First-principles data

r2SCAN with spin–orbit coupling gives calcium zirconium oxide (Pbam, No. 55) a valence-band spin-splitting energy of 0.00 meV, a spin-splitting parameter α of the valence band of 0.00 eV Å, a conduction-electron spin splitting of 0.00 meV and a spin-splitting strength α in the conduction band of 0.00 eV Å.
r2SCAN+U+rVV10 predicts that MnLaTl2Br8 (P-1, No. 2) has a manganese site moment of 4.02 μ_B.
r2SCAN gives Al3NiNb12 (Pmmm, No. 47) a main component Vzz of the EFG tensor at Ni of 0.38 ×10²¹ V/m², a (Vxx − Vyy)/Vzz at the Ni site of 0.07, a magnitude of CQ(Ni) of 1.48 MHz and a maximum nickel nuclear quadrupole resonance (NQR) frequency of 0.738 MHz.
r2SCAN gives ZnMg30CaO32 (P4/mmm, No. 123) an in-plane (ab) electron effective mass of 0.38 mₑ and an electron m* (∥ c) of 0.37 mₑ.
r2SCAN+U gives Ce5C2Cl9 (P-1, No. 2) a ρ_calc of 4.45 g/cc.
r2SCAN gives Mg8In2Bi (C2/m) an In-5s N(EF) per eV per In atom of 0.11, an In-5p N(EF) per eV per In atom of 0.50, a Bi-6s N(EF) per eV per Bi atom of 0.028 and a Bi-6p N(EF) per eV per Bi atom of 0.38.
r2SCAN+rVV10 predicts that BiBa2Sb2 (P4/mbm, No. 127) has a magnitude of CQ(Bi) of 1129 MHz, a maximum bismuth nuclear quadrupole resonance (NQR) frequency of 188 MHz, a main component Vzz of the EFG tensor at Sb of -39.8 ×10²¹ V/m², a (Vxx − Vyy)/Vzz at the Sb site of 0.45, a magnitude of CQ(Sb) of 522 MHz and a maximum antimony nuclear quadrupole resonance (NQR) frequency of 151 MHz.
HSE06 predicts that Li2Ba2Pb7P12O40 (P-1, No. 2) has a calculated smallest direct gap of 5.45 eV, a calculated band gap with SOC of 5.00 eV and a calculated minimum direct band gap with spin-orbit coupling of 5.00 eV.
r2SCAN predicts that AlPdNiMn (I-4m2, No. 119) has a net magnetization of 1.2 Bohr magnetons per atom.
r2SCAN predicts that ZnAuZr (P-6m2, No. 187) has an electronic density of states at the Fermi level N(EF) of 0.53 per eV per atom.
r2SCAN gives Ti3CrNa4S8 (R3m, No. 160) a ΔEf of -1.5 eV/atom.
r2SCAN predicts that ZnAg2F5 (Cc, No. 9) has an effective electron mass in the b direction of 5.0 mₑ, an electron effective mass in a direction tilted 9 degrees from the c axis of 12 mₑ and an electron effective mass at 9° from the normal to the bc plane of 27 mₑ.
r2SCAN+rVV10 gives Ga2TlNaTe4 (I422, No. 97) a splitting of the top two valence bands of 0.22 eV.
r2SCAN+rVV10 predicts that Al2Rb4S5 (Pna21, No. 33) has an avg. Bader vol. (Rb) of 28.3 Å3, an avg. Bader vol. (Al) of 5.2 Å3 and an avg. Bader vol. (S) of 38.1 Å3.
r2SCAN+rVV10 predicts that LiNH11B3 (Cc, No. 9) has a m*_DOS (electrons) of 1.8 mₑ, a 300 K effective density of conduction-band states NC of 5.8e+19 per cm³, an energy separation to the next conduction band of 0.40 eV, a mh of 6.3 mₑ, a hole DOS mass mdh of 13 mₑ and a VB effective density of states at 300 K of 1.2e+21 per cm³.
r2SCAN gives Gd3CmZr4O14 (R-3m, No. 166) a main component Vzz of the EFG tensor at Gd of -20.9 ×10²¹ V/m², a (Vxx − Vyy)/Vzz at the Gd site of 0.04, a magnitude of CQ(Gd) of 643 MHz and a maximum gadolinium nuclear quadrupole resonance (NQR) frequency of 321 MHz.
r2SCAN gives NbTiLaGe2 (I-4m2, No. 119) a K0 of 105 GPa.
r2SCAN gives Cu3NiSr2Sb4 (P-4m2, No. 115) a ΔEf of -0.5 eV/atom.
r2SCAN predicts that Cr7C3 (Pnma) has a Cr-3d N(EF) per eV per Cr atom of 0.88 and a C-2p N(EF) per eV per C atom of 0.081.
HSE06 gives Sn3Ba9N2 (P-3m1, No. 164) a calculated band gap with SOC of 0.00 eV.
r2SCAN+U predicts that VIn2MgO6 (P1, No. 1) has an O 2p electron count per atom (filled states) of 5.0 and an occupied O 2p band center relative to the valence band maximum of -3.39 eV.
r2SCAN+rVV10 gives KAs4O6I (P6/mmm) an elastic constant C11 of 164 GPa, an elastic constant C12 of 58.7 GPa, an elastic constant C13 of 12.0 GPa, an elastic constant C33 of 34.6 GPa and an elastic constant C44 of 5.3 GPa.
r2SCAN gives V3Te2Se2 (C2/m) a ΔEf of -0.8 eV/atom.
r2SCAN predicts that TiScSi (P-62m, No. 189) has an interband ε2 at 0.5 eV of 56, an interband ε2 at 0.75 eV of 35, an interband ε2 at 1 eV of 29, an interband ε2 at 1.25 eV of 25, an interband ε2 at 1.5 eV of 20 and an interband ε2 at 2 eV of 16.